Computed values

crystal; symmetry; system; method; computed Kane energy at the minimum direct band gap [eV]
K4ZnPF3; P63/mmc; -; r2SCAN+rVV10; 0.95
Na3InSiS4; P21, no. 4; -; r2SCAN meta-GGA; 0.54
ScGa2Cl4F; P4/mmm, no. 123; -; r2SCAN+rVV10; 2.83
Ba3NbAs3Se; Pnma; -; r2SCAN+rVV10; 0.00
KAuS2; C2/m; -; r2SCAN+rVV10; 0.04
NaInTe2; I4/mcm, no. 140; -; r2SCAN+rVV10; 0.00
Cs2Na2BeP2; R-3m, no. 166; gap: HSE06, wavelength: 589, thickness: 500; r2SCAN meta-GGA; 0.00
NaBr2(ClO2); C2, no. 5; gap: HSE06, wavelength: 589, thickness: 500; r2SCAN meta-GGA; 1.12